Simulation summary

We ran DFT-r2SCAN on Ag5Se (#65) and found that its bulk modulus B0 is 89 GPa.

We ran DFT-r2SCAN on Sc2VRu3 (#65) and found that its bulk modulus B0 is 185 GPa.

We ran r2SCAN+rVV10 on Y5BiSe4 (#12) and found that its bulk modulus B0 is 79 GPa.

We ran DFT-r2SCAN on NaMn5S8 (#1) and found that its bulk modulus B0 is 37 GPa.